DFT results

PBEsol on HSE06 geometries gives Ge on Si's site next to interstitial O in alpha-quartz SiO2 in P3221 (charge +1, spin 1/2, about C1 symmetry) a total germanium spin population of 0.00 electrons, a total oxygen spin population of 1.00 electrons and a total silicon spin population of 0.00 electrons.